DFT results

We ran RPA+ on r2SCAN's orbitals on P migration by the interstitial mechanism in Al2O3 (corundum, charge +5) (remark: r2SCAN's barrier changed by +0.91 eV from the smaller supercell to the larger, so it may not be converged in the cell's size; this method missed its lab check) and found that its 3D migration barrier is 3.84 eV.